CsCaCo4P4 (P4/mmm) | r2SCAN (remark: the magnetic order is undecided) | net magnetization: 0.2 μB/atom
CoFe2S6 (Pnnm) | r²SCAN+rVV10 | net magnetization: 0.1 μB/atom
KTa(PO4)2 (R-3) | r2SCAN | average volume per atom: 15 A^3/atom
chalcopyrite CuGaSe2 (I-42d) | DD-r²SCANH with spin-orbit coupling | computed energy band gap: 1.2 eV; vs measured: band gap = 1.69 eV (single crystal, listed with 7.7 K photoluminescence data)
Co7Ni (Im-3m), double counting: fixed, kelvin: 600 | PBEsol+DMFT at 600 K with a fixed double counting | proportion of states on the magnetic ions at the poorer edge of the DMFT band gap, defined as 0 if the gap is absent or set by a broad band: 0.0 % | mean long-time local moment on cobalt in dynamical mean-field theory: 1.2 μ_B
Fe3Ir3Ga2 (P-4m2), transition: Curie | PBE linear response, mean field | linear-response mean-field estimate of the Curie point: 1347 K
CoO(OH) (Pca21) | r²SCAN+rVV10 | crystallographic density Dx: 5.64 g/cm3 | cohesive energy Ec: 4.54 eV atom⁻¹; vs measured: CoO(OH) (heterogenite, R-3m): density = 4.931 g/cm³ (calculated from X-ray cell)
CsLi4F5 (P-42m) | PBE | formation energy: -2.8 eV atom⁻¹
NaMnCr2O6 (C2/c) | PBE | net magnetization: 0.8 μB/atom
Mn2SiN4 (Fd-3m) | r2SCAN | net magnetization: 0.0 μB/atom
AlOCl (Pca21) | HSE06+D3 | formation energy: -2.5 eV atom⁻¹; vs measured: AlOCl (orthorhombic): formation enthalpy = -793.3 kJ/mol (298 K)
MnBe4Si (F-43m) | r2SCAN | crystallographic density Dx: 3.84 g/cm3 | cohesive energy Ec: 3.94 eV atom⁻¹ | total DOS at the Fermi energy: 0.42 per eV per atom